Simulation summary

According to r2SCAN+rVV10, a (11-20)-oriented RbNiInCl6 surface in No. 149 (9.5 Å film) has a magnetic moment of 0.22 μB per atom.

According to rMS-RPBEl, Rb at the Ba position in BaTeSe2 in No. 99 (1 in 8) has a D(E) averaged from about 0.4 eV below to about 0.4 eV above E_F of 0.264 states/eV per atom.

According to HSE, a neutral missing Ni atom (11-fold site) in Ni8InSn2 in No. 71 (33-atom cell, from the pure elements) (remark: doubtful: it includes the strain energy of another functional's geometry) has an energy of formation of 0.80 eV.

According to GGA-PBEsol, In3Ga5N4As4 in P3m1 has a compression modulus of 87 GPa.

According to TASK, a (110)-oriented Ta2Ir2AlSb surface in No. 122 (8.6 Å film) has a calculated VBM–CBM gap of 0.00 eV.

At the GGA-PBEsol level, a (110)-oriented KAg3Te2 surface in No. 12 (8.6 Å film) shows a calculated VBM–CBM gap of 0.82 eV.

According to WC, tetragonal GeP has a D(E) averaged from about 0.4 eV below to about 0.4 eV above E_F of 0.258 states/eV per atom.

At the SevenNet-0 (machine-learned potential) level, a neutral O interstitial in Ba2MgAl2As4 in C2/m (36-atom cell, from the pure elements) shows an energy of formation of -2.49 eV.

According to HSE, Ni at the Pb position in rock-salt PbSe (1 in 16) has a lattice parameter along the a axis of 6.167 angstrom, an avg. dopant–NN distance (6 neighbors) of 3.038 angstrom and a relative variation of the volume per atom of -0.425 %.

At the r2SCAN+SOC level, a (10-10)-oriented Pd2Ag7 surface in No. 162 (4.3 Å film) (remark: doubtful) shows an electron work function of 4.29 eV.

At the PET-OMAD-S (machine-learned potential) level, Ba3Mg6CuAg2In3 in No. 42 shows a heat of formation of -0.22 eV/atom.

At the r²SCAN level, Rb4Au2SbBi in No. 38 shows a calculated largest eigenvalue gap in the neighborhood of the Fermi level of 1.392 eV and a calculated highest occupied to lowest unoccupied eigenvalue gap of 1.392 eV.

At the GGA-PBEsol level, Al at the Ge position (next to 1 Ga and 2 Ge) in Ca3Ga2Ge4 in No. 12 (1 in 12) shows a D(E) averaged from about 0.4 eV below to about 0.4 eV above E_F of 0.262 states/eV per atom.

At the r²SCAN level, the (001) surface of FeCu8 in I4/mmm (3.5 Å film) (remark: not the ground state) shows a magnetic moment of 0.37 μB per atom.

At the GGA-PBEsol level, neutral interstitial H in Sc4Pt2AuAg in No. 166 (32-atom cell) shows a D(E) averaged from about 0.4 eV below to about 0.4 eV above E_F of 0.719 states/eV per atom.

At the SevenNet-l3i5+D3(BJ) (machine-learned potential) level, a nanosheet of TiP2O6F2 in No. 147 (1 layer) shows a heat of formation of -2.57 eV/atom.

According to HSE, the (101) surface of AcZnAsO in P4/nmm (7.6 Å film) has a calculated E_g^dir of 1.686 eV.

At the HSE12 level, O at the F position (3-fold site) in NiF4 in No. 2 (1 in 28) (remark: doubtful) shows a calculated largest eigenvalue gap in the neighborhood of the Fermi level of 3.698 eV.

At the HSE level, Y2Pd5Si2 in No. 123 shows a D(E) averaged from about 0.4 eV below to about 0.4 eV above E_F of 0.267 states/eV per atom.

At the r2SCAN+D3(BJ) level, Zn substituting for Sb (5-fold site) in stibnite Sb2S3 in Pnma (1 in 16) shows a lattice parameter along the a axis of 11.51 angstrom, a b-axis lattice constant of 3.786 angstrom, a c of 11.15 angstrom, an avg. dopant–NN distance (5 neighbors) of 2.504 angstrom and a relative variation of the volume per atom of -1.264 %.

At the r²SCAN level, Ti3Pt2NiSi3 in No. 44 shows a lattice parameter along the a axis of 4.070 angstrom, a b-axis lattice constant of 12.21 angstrom and a c of 5.789 angstrom.

At the GGA-PBEsol level, Pd at the Cu position in Y2ScNiCu2Al3 in No. 38 (1 in 8) shows a D(E) averaged from about 0.4 eV below to about 0.4 eV above E_F of 0.729 states/eV per atom.

According to AM05, a (110)-oriented Co5Pd surface in No. 123 (7.2 Å film) has a D(E) averaged from about 0.2 eV below to about 0.2 eV above E_F of 1.227 states/eV per atom and a maximum site-projected spin moment of 1.922 μB.

According to SCAN+rVV10, a (10-11)-oriented Ag2Cu3 surface in No. 166 (9.4 Å film) has a D(E) averaged from about 0.2 eV below to about 0.2 eV above E_F of 0.270 states/eV per atom.

According to HSE, the (100) surface of MgZn2S2Te in Imm2 (6.0 Å film) has a calculated VBM–CBM gap of 2.51 eV.

According to HSE, Bi at the Mg position in NiAs-type MgTe (1 in 24) (remark: doubtful: it includes the strain energy of another functional's geometry) has a substitutional energy of 3.04 eV.

According to TASK, Ti substituting for Ga (site 2 of 4) in CdGa4P4S in Cm (1 in 12) has a cell spin magnetic moment of 1 μB and a maximum site-projected spin moment of 0.951 μB.

According to r²SCAN, Hg at the Li position in LiSbF6 in No. 148 (1 in 4) has a c of 14.44 angstrom, an avg. dopant–NN distance (6 neighbors) of 2.503 angstrom and a relative variation of the volume per atom of 11.50 %.

According to PET-OMat-S (machine-learned potential), Ba7ZrCa4Au4 in No. 42 (close pair) has an energy change ΔE on forming the pair from isolated defects of -0.134 eV.

At the HISS level, the (100) surface of AcZnPO in P4/nmm (14.3 Å film) shows an IP of 4.25 eV.

According to GGA-PBEsol, the (100) surface of CdZn2SeTe2 in I-4m2 (8.6 Å film) has a surface formation energy of 0.29 J/m^2.

According to WC, ZrZnGa2 in No. 123 has a D(E) averaged from about 0.4 eV below to about 0.4 eV above E_F of 0.259 states/eV per atom.